formula; space group; case; method; Fe displacement from the ideal lattice site [angstrom]
ZnInGaO4 (IGZO); R3m; iron-for-indium substitution, ordered supercell, q = 0, 5 unpaired spins; r2SCAN; 0.03